## beta-Si3N4 (0001) (clean surface), surface Si atom (bonded to 3 N, and to N of the adsorbate; 0.4 Å below the adsorbate-free surface's top heavy atom) beside intact adsorbed N2, adsorbed at an areal density of 0.67/nm²
r2SCAN+rVV10 results
remark: the surface is metastable, as it has a lower form
d_min(Si–N): 1.61 Å
maximum Si–N bond length: 1.77 Å
Si–N(ads) bond length: 2.00 Å